First-principles data

Q: What does r2SCAN+rVV10 give for (benzene)(1,3-cyclohexadiene)ruthenium adsorbed on a full inhibitor layer of acetic acid (bound by AcOH + OH* → C2H3O2* + H2O; 3.4 per nm²), less one molecule per cell, on amorphous SiO2 with 4.1 OH per nm² (1.45 nm² cell) (remark: one patch of a glass that a learned potential made; the slab has a lower form)?
A: The shortest H–O distance between the molecule and the surface (H in the molecule, O in the surface) is 2.40 angstrom, the vertical distance of the precursor's Ru above the undisturbed layer's highest heavy atom is 0.3 angstrom and the net charge of the adsorbed molecule by Bader charge analysis is 0.02 e.